Simulation summary

Task: estimate the hybrid DFT (HSE06) result for orthorhombic InAu<sub>4</sub>Sc in Cmmm, orthorhombic.
Answer: density of states N(E) averaged over approximately E<sub>F</sub> ± 0.2 eV 0.264 states/eV per atom

Q: What does DFT (r2SCAN) give for rock-salt InN in Fm-3m (+2.25% shear strain between [110] and [001])?
A: The calculated E<sub>g</sub> is 0.35 eV.
When unstrained InN (P63mc) is measured, the band gap is 0.67 eV (direct).

Task: estimate the PET-MAD-S 1.6 (machine-learned potential) result for orthorhombic CuRhHfSi<sub>2</sub> in F222, orthorhombic.
Answer: V/N 14.4 Å^3/atom

Task: estimate the hybrid DFT (HSE06) result for zinc-blende AlP (biaxial ε<sub>∥</sub> = -1.6%, (111) plane).
Answer: calculated E<sub>g</sub> 2.20 eV
Measurements on unstrained AlP (F-43m) find a band gap of 2.45 eV (300 K, indirect).